Computed values

Ca5Mg (P4/mmm), (110) facet, 11.1 Å thick film / r2SCAN / ⟨dNN⟩ 3.588 Å / slab thickness d between the centres of the outermost atoms 8.431 Å / minimum atomic pair distance r_min 3.331 Å
RuCuAl4 (P4/mmm), (101) facet, 6.7 Å thick film / PBEsol / ⟨dNN⟩ 2.442 Å / slab thickness d between the centres of the outermost atoms 4.612 Å / minimum atomic pair distance r_min 2.414 Å
UCuSb2 (P4/nmm), (100) surface, 8.6 Å film / PBEsol / ⟨dNN⟩ 2.797 Å / slab thickness d between the centres of the outermost atoms 6.721 Å / minimum atomic pair distance r_min 2.548 Å
TaPt3Ni (C2/c), (001) facet, 8.9 Å thick film / r2SCAN / ⟨dNN⟩ 2.629 Å / slab thickness d between the centres of the outermost atoms 6.774 Å / minimum atomic pair distance r_min 2.603 Å
TaNbWMo (F-43m), (110) surface, 6.8 Å film / r2SCAN / ⟨dNN⟩ 2.757 Å / slab thickness d between the centres of the outermost atoms 4.506 Å / minimum atomic pair distance r_min 2.746 Å
manganese(II) selenide (MnSe) (P6_3/mmc), (11-20) facet, 5.6 Å thick film / PBEsol (remark: not the ground state) / ⟨dNN⟩ 2.474 Å / slab thickness d between the centres of the outermost atoms 3.970 Å / minimum atomic pair distance r_min 2.466 Å
Mg4AgGa5 (P4/mmm), (101) surface, 11.9 Å film / r2SCAN / ⟨dNN⟩ 2.732 Å / slab thickness d between the centres of the outermost atoms 11.53 Å / minimum atomic pair distance r_min 2.549 Å
In2AlAs2Sb (I-4m2), (100) surface, 6.5 Å film / HSE06 / ⟨dNN⟩ 2.590 Å / slab thickness d between the centres of the outermost atoms 5.178 Å / minimum atomic pair distance r_min 2.448 Å
Nb5Mo4Co (P4/mmm), (110) facet, 6.8 Å thick film / r2SCAN / ⟨dNN⟩ 2.684 Å / slab thickness d between the centres of the outermost atoms 4.534 Å / minimum atomic pair distance r_min 2.516 Å
KNaCu2Te2 (P-3m1), (11-20) surface, 4.4 Å film / r2SCAN / ⟨dNN⟩ 2.609 Å / slab thickness d between the centres of the outermost atoms 3.416 Å / minimum atomic pair distance r_min 2.421 Å
LaC8 (P6/mmm), (10-11) facet, 12.7 Å thick film / r2SCAN / ⟨dNN⟩ 1.551 Å / slab thickness d between the centres of the outermost atoms 10.50 Å / minimum atomic pair distance r_min 1.418 Å
La6PtSe5 (C2/m), (010) facet, 12.8 Å thick film / r2SCAN / ⟨dNN⟩ 2.969 Å / slab thickness d between the centres of the outermost atoms 10.96 Å / minimum atomic pair distance r_min 2.842 Å
YbAl2Ge2 (P-3m1), (0001) facet, 20.2 Å thick film / r2SCAN / ⟨dNN⟩ 2.596 Å / minimum atomic pair distance r_min 2.442 Å
TiNbO4, (110) film, t_film ≈ 7 Å, surface ∥ parent {100}_tet, S replacing the outermost O / PBEsol / ⟨dNN⟩ 1.994 Å / thickness between the outermost atoms 8.013 Å / distance from a substituted site to the nearest host atom in the film 2.303 Å
TaMo10 (C2/m), (100) surface, 11.2 Å film / r2SCAN / ⟨dNN⟩ 2.589 Å / slab thickness d between the centres of the outermost atoms 10.32 Å / minimum atomic pair distance r_min 2.440 Å
Ba3Sr2Pt, (100) film, film thickness ~9 Å, plane indexed on the ordered lattice, Ca replacing the outermost Ba atoms / PBEsol / ⟨dNN⟩ 3.298 Å / thickness between the outermost atoms 6.254 Å / distance from a substituted site to the nearest host atom in the film 2.731 Å
TiCu4 (Pnma), (001) facet, 6.4 Å thick film / r2SCAN / ⟨dNN⟩ 2.494 Å / slab thickness d between the centres of the outermost atoms 5.082 Å / minimum atomic pair distance r_min 2.460 Å
WIr2Al (P4/mmm), (110) facet, 8.0 Å thick film / r2SCAN / ⟨dNN⟩ 2.559 Å / slab thickness d between the centres of the outermost atoms 6.528 Å / minimum atomic pair distance r_min 2.478 Å
La3Co2Ga3 (C2/m), (010) facet, 4.4 Å thick film / r2SCAN / ⟨dNN⟩ 2.393 Å / slab thickness d between the centres of the outermost atoms 3.269 Å / minimum atomic pair distance r_min 2.189 Å
Ti5RhSb2 (I4/mcm), (101) surface, 11.5 Å film / r2SCAN / ⟨dNN⟩ 2.600 Å / slab thickness d between the centres of the outermost atoms 10.43 Å / minimum atomic pair distance r_min 2.340 Å
Y7Pt2Se2 (Imm2), (010) facet, 7.5 Å thick film / r2SCAN / ⟨dNN⟩ 2.782 Å / slab thickness d between the centres of the outermost atoms 6.479 Å / minimum atomic pair distance r_min 2.680 Å
TiIn2 (Cmmm), (100) surface, 6.3 Å film / r2SCAN / ⟨dNN⟩ 2.968 Å / slab thickness d between the centres of the outermost atoms 4.818 Å / minimum atomic pair distance r_min 2.873 Å
Mg3Bi2 (R-3c), (0001) surface, 14.3 Å film / r2SCAN / ⟨dNN⟩ 2.879 Å / slab thickness d between the centres of the outermost atoms 14.48 Å / minimum atomic pair distance r_min 2.782 Å
BaMnCoP2 (I-4m2), (100) facet, 3.8 Å thick film / r2SCAN / ⟨dNN⟩ 2.404 Å / slab thickness d between the centres of the outermost atoms 4.805 Å / minimum atomic pair distance r_min 2.131 Å
HfPtNiIn (F-43m), (110) facet, 4.5 Å thick film / r2SCAN / ⟨dNN⟩ 2.594 Å / slab thickness d between the centres of the outermost atoms 2.829 Å / minimum atomic pair distance r_min 2.493 Å
RbHgBr3 (C2/m), (110) facet, 8.3 Å thick film / HSE06 / ⟨dNN⟩ 2.777 Å / slab thickness d between the centres of the outermost atoms 7.333 Å / minimum atomic pair distance r_min 2.518 Å
ordered In0.2Al0.8P0.8As0.2 (Imm2), (010) facet, 7.9 Å thick film / HSE06 / ⟨dNN⟩ 2.373 Å / slab thickness d between the centres of the outermost atoms 6.613 Å / minimum atomic pair distance r_min 2.329 Å
CoPdNi3 (Cm), (010) facet, 3.8 Å thick film / r2SCAN / ⟨dNN⟩ 2.369 Å / slab thickness d between the centres of the outermost atoms 2.756 Å / minimum atomic pair distance r_min 2.253 Å
NaPdTl2F6 (I4/mmm), (100) surface, 5.9 Å film / r2SCAN / ⟨dNN⟩ 2.187 Å / slab thickness d between the centres of the outermost atoms 5.328 Å / minimum atomic pair distance r_min 1.938 Å
V3Cr2Ru (P4/mmm), (110) facet, 8.2 Å thick film / r2SCAN / ⟨dNN⟩ 2.453 Å / slab thickness d between the centres of the outermost atoms 6.128 Å / minimum atomic pair distance r_min 2.408 Å
ordered PtGe0.5Si0.5 (Pmma), (100) facet, 7.3 Å thick film / PBEsol / ⟨dNN⟩ 2.455 Å / slab thickness d between the centres of the outermost atoms 5.181 Å / minimum atomic pair distance r_min 2.445 Å
AgCdInS3 (Cm), (010) facet, 4.1 Å thick film / HSE06 / ⟨dNN⟩ 2.420 Å / slab thickness d between the centres of the outermost atoms 2.823 Å / minimum atomic pair distance r_min 2.387 Å